1. zinc-blende boron monophosphide [F-43m, cubic], Mo interstitial (Moᵢ), using elemental reference phases for the atomic chemical potentials: HSE (remark: a lower state may be missing; a hybrid suits this metal reservoir poorly; not checked against measurements) formation energy for EF in the middle of the band gap 5.98 eV, energetically most favorable charge state, Fermi level halfway between VBM and CBM 0.00 e, charge-state +2 formation energy (EF at the VB maximum) 5.19 eV, charge-state +1 formation energy (EF at the VB maximum) 5.28 eV, charge-state 0 formation energy (EF at the VB maximum) 5.98 eV